First-principles data

PBE gives LiThZn2Si2 (space group P-3m1) (remark: metallic, and in good metals electrons carry most of the heat) a mean sound velocity (Debye average) of 2.88 km s⁻¹, a fastest elastic wave speed in any crystal direction of 5.29 km s⁻¹, a min. single-crystal sound speed (all directions) of 2.09 km s⁻¹, a characteristic acoustic impedance of the polycrystalline material of 30.7 MRayl and a minimum lattice thermal conductivity at 300 K (Cahill model) of 0.75 W/mK.
r2SCAN+U gives orthorhombic CrCl (space group Cmcm) a calculated density of 3.30 g/cm³.
r2SCAN+rVV10 predicts that tetragonal SnPdTl2S4 (space group I4/mcm) has a heat of formation of -0.48 eV per atom.
HSE06 gives Th3Ni3P4 (space group I-43d) a calculated E_gap of 1.51 eV.
r2SCAN gives monoclinic Pt5Sc2NpLu2 (space group P2_1/m) an atomic volume of 20.3 Å³ per atom.
PBE against the same mixture gives rhombohedral PdZnF6 (space group R-3) (compare: mixture) a ΔE_PBE vs. competing-phase mixture of -69 meV/atom.
r2SCAN predicts that tetragonal CoRbF4 (space group P4/mmm) has a total magnetic moment per atom of 0.00 μB per atom.
r2SCAN gives hexagonal Co2Fe3Lu (space group P6/mmm) a calculated density of 9.10 g/cm³, an energy above the lowest-energy combination of other phases of 51 meV/atom, a cohesive energy of 4.77 eV per atom and a N(EF) of 0.39 per eV per atom.
r2SCAN gives tetragonal TiYSi (space group P4/nmm) an atomic volume of 20.7 Å³ per atom.
r2SCAN gives monoclinic V6C5 (space group C2/m) a heat of formation of -0.66 eV per atom.
r2SCAN predicts that hP16-tungsten triboride has a total magnetic moment per atom of 0.00 μB per atom.
r2SCAN gives orthorhombic NiRb2P2 (space group Imma) a calculated E_gap of 0.00 eV.
r2SCAN+U+rVV10 gives monoclinic TiInBr3 (space group C2/m) (remark: the magnetic order is undecided) a maximum atomic magnetic moment μ_max of 1.65 μB, a magnetization of 0.16 T and an energy by which FM order is favored over the best competing order of 0.0 meV per magnetic atom.
HSE06 predicts that tetragonal Be2ZnN2 (space group P-4m2) has a total magnetic moment per atom of 0.00 μB per atom.
AFQMC on cohesion (with the RPA's size correction) gives matlockite (PbClF) (space group P4/nmm) an AFQMC cohesive energy of 3.83 eV per atom and a relative correlation contribution to the cohesive energy of 40 %.
r2SCAN with spin-orbit coupling in second variation gives allabogdanite (Fe2P) (space group Pnma) an orbital contribution μL to the moment of the most magnetic atom in r²SCAN of 0.050 μB.
PBE gives tetragonal AuLiI2 (space group I-42d) a total magnetic moment per atom of 0.00 μB per atom.
r2SCAN+rVV10 predicts that monoclinic Sb2AsBr2 (space group C2/m) has an atomic volume of 32.1 Å³ per atom.
r2SCAN+U gives trigonal Co2K2F9 (space group P3m1) (remark: the magnetic order is undecided) a total magnetic moment per atom of 0.38 μB per atom.
r2SCAN predicts that rhombohedral Hg2TlSbTe4 (space group R-3m) has an ε∞ (r2SCAN) of 17.15.
r2SCAN gives tetragonal NiNb2B2H (space group P4/mbm) a heat of formation of -0.56 eV per atom.
HSE06 gives monoclinic CdTlO2Cl (space group P2_1/m) a total magnetic moment per atom of 0.00 μB per atom.
r2SCAN predicts that orthorhombic BaTeSe (space group Ima2) has a calculated density of 5.36 g/cm³, an energy above the lowest-energy combination of other phases of 72 meV/atom and a cohesive energy of 3.80 eV per atom.
PBE gives hexagonal Ir3Lu (space group P6_3/mmc) an atomic volume of 16.4 Å³ per atom.
HSE06 predicts that monoclinic NbAu2RbTe4 (space group P2) has a total magnetic moment per atom of 0.00 μB per atom.
r2SCAN+U predicts that monoclinic AuFeBiLaO6 (space group Pc) has an atomic volume of 13.7 Å³ per atom.
HSE06 predicts that monoclinic MoKF4 (space group C2/c) has a calculated E_gap of 3.67 eV.
r2SCAN predicts that cubic SnHgNa2 (space group F-43m) has an atomic volume of 23.6 Å³ per atom.
PBE predicts that orthorhombic MoV3SiB4 (space group Pmmn) has a heat of formation of -0.68 eV per atom.
HSE06 predicts that tetragonal AuLiBr4 (space group P-42c) has a total magnetic moment per atom of 0.00 μB per atom.
r2SCAN gives half-Heusler FeTaSb (space group F-43m) an elastic shear modulus of 99 GPa and an E-modulus of 253 GPa.
r2SCAN+rVV10 gives monoclinic Cd7Hg3S8Cl4 (space group Cm) a total magnetic moment per atom of 0.00 μB per atom.